Within r2SCAN, Sm3Re2O9 (P-1) is found to have a density of 8.84 g/cm³ and an energy above competing phases of 4 meV/atom. AuZn2YO4 (P-3m1) was studied in r2SCAN, where its density equals 7.15 g/cm³, its energy above competing phases equals 64 meV/atom and its cohesive energy equals 4.74 eV/atom. MoRbO3 (Pm-3m) was studied in r²SCAN+rVV10, where its density equals 6.16 g/cm³, its cohesive energy equals 5.27 eV/atom and its states at Fermi level equals 0.22 per eV per atom. Al13Ta2Hf2NaSi (P4/nmm) was studied in r2SCAN, where its density equals 5.82 g/cm³, its energy above competing phases equals 9 meV/atom and its states at Fermi level equals 0.15 per eV per atom. ordered Mg0.25Cd0.5Zn0.25Te (I-4) was studied in r2SCAN, where its density equals 5.18 g/cm³, its energy above competing phases equals 8 meV/atom and its cohesive energy equals 2.48 eV/atom. Bi2K6O (Amm2) was studied in r²SCAN+rVV10, where its density equals 3.63 g/cm³, its energy above competing phases equals 89 meV/atom, its cohesive energy equals 2.19 eV/atom and its states at Fermi level equals 0.06 per eV per atom. Within r²SCAN+rVV10, Mo3Nb4Cu4Se14 (R-3) is found to have a density of 7.01 g/cm³, an energy above competing phases of 59 meV/atom and a cohesive energy of 4.68 eV/atom. NbCa4Li10NaSi4S20 (I222) was studied in r²SCAN+rVV10, where its density equals 2.34 g/cm³, its energy above competing phases equals 20 meV/atom and its cohesive energy equals 4.32 eV/atom. Within r2SCAN, Ti3MgC2N2 (I4/mmm) is found to have a density of 4.60 g/cm³, an energy above competing phases of 90 meV/atom, a cohesive energy of 6.27 eV/atom and a states at Fermi level of 0.07 per eV per atom. Within r²SCAN+rVV10, AlAgSeS (Pna2_1) is found to have a density of 4.51 g/cm³, an energy above competing phases of 3 meV/atom and a cohesive energy of 3.97 eV/atom. Within r²SCAN+rVV10, Hg3Zn3Se4S2 (C2) is found to have a density of 6.86 g/cm³, an energy above competing phases of 42 meV/atom and a cohesive energy of 2.57 eV/atom. NaAgAl2(CO3)2(OH)4 (C2/m) was studied in r2SCAN, where its density equals 3.13 g/cm³, its energy above competing phases equals 1 meV/atom and its cohesive energy equals 5.00 eV/atom.